formula & symmetry & case & method & theoretical energy gap [eV] \\
\hline
CoPdSn4 & P4/mmm & - & HSE03 & 0.00 \\
ordered PbGe0.5Sn0.5 & Pmm2 & at 4.5 GPa & DFT (r2SCAN) & 0.00 \\
HfNb5Pd2 & Immm & +2% biaxial strain in the (100) plane & DFT-PBEsol & 0.00 \\
RhPSe & P213 & - & OFR2 & 1.29 \\